crystal & space group & system & lab value & method & result \\
\hline
RbNa$_{2}$AuO$_{2}$ & No. 58 & - & - & HSE06 & calculated direct gap E$_{g}$,dir 3.482 eV \\
Ag2CuAsO4 & I-4 & - & - & PBEsol & V/N 14 Å³ per atom \\
YClIBr & No. 5 & - & - & HSE06+D3 & calculated E$_{gap}$ 4.4 eV \\
Na$_{2}$PbOTe & No. 123 & - & - & evGW0@r2SCAN & calculated E$_{gap}$ 0.3 eV \\
Ni3In & P63/mmc & - & a = 5.332, c = 4.234 Å (γ, D0_19) & r²SCAN & lattice parameter along the a axis 5.288 Å; c lattice constant 4.184 Å; crystal density 9.534 g/cm³; avg. NN distance r$_{NN}$ 2.518 Å; average bond length from In to its 12 closest atoms 2.647 Å \\
ordered Cd$_{0.5}$Hg$_{0.5}$Te & No. 122 & - & - & r²SCAN & lattice parameter along the a axis 6.564 Å; c lattice constant 13.15 Å; crystal density 6.663 g/cm³; avg. NN distance r$_{NN}$ 2.842 Å \\
Ti2GaAl & Fm-3m & on the lattice of Sc2GaAl & - & AM05+SOC & calculated E$_{gap}$ 0.0 eV \\
Be2Cd2S3Se & P3m1 & - & - & PET-OMat-S (machine-learned potential) & K$_{0}$ 60 GPa \\